FeNb3Se8 in P-3m1, (0001) surface; r2SCAN+rVV10; surface energy: 0.20 J/m2
CrTiO4 in I41/a; r2SCAN+U; shear modulus G: 117 GPa; Young modulus: 303 GPa
Al21C2N in P321, no spin; DFT (r2SCAN); E_form: -0.10 eV/atom
V2Hf in I4_1/amd, #141; DFT (r2SCAN); total magnetic moment per atom: 0.00 μB/atom
In4Ba6NHOF24 in P1, #1; DFT (r2SCAN); calculated density: 5.45 g/cm³; decomposition energy ΔE_d (compound minus competing phases): 107 meV/atom; atomisation energy per atom: 4.68 eV/atom
Al3CuCo2 in P-3m1, #164; DFT (r2SCAN); bulk modulus B_0: 159 GPa
Y2SbTeCl in R3m, #160; r2SCAN+rVV10; shear modulus G: 19 GPa; Young modulus: 47 GPa
GdIBr in R3m, #160; r2SCAN+rVV10; shear modulus G: 13 GPa; Young modulus: 34 GPa